Calculated properties

compound; system; method; remark; result
Si(111), with one H on each top Si atom; etch step (*Si)SiF3 + HF(g) + H2O(g) → *SiH + H2O(g) + SiF4(g) (HF breaking the last Si-Si back bond, with H2O as the proton's relay), 1.15 nm² cell; r²SCAN+rVV10; its k-points omit Γ, so the gap may be too wide; "highest occupied level of the slab (before the step, relative to vacuum) -5.49 eV; lowest unoccupied level of the slab (before the step, relative to vacuum) -4.06 eV; highest occupied level of the slab (after the step, with any gaseous product gone, relative to vacuum) -5.05 eV"
OH-terminated α-cristobalite SiO2(101) with 4.9 OH nm⁻² as single silanols; reaction O-H* + SiMe3(NHSiMe3) → O-SiMe2(NHSiMe3)* + CH4 (first ligand exchange), 1.63 nm² cell; r²SCAN+rVV10; -; "highest occupied level of the slab (after the step, with any gaseous product gone, relative to vacuum) -6.51 eV; lowest unoccupied level of the slab (after the step, with any gaseous product gone, relative to vacuum) -1.20 eV; change in the cell's outward dipole (after the step, with any gaseous product gone, from the surface before the step) 0.38 e Å"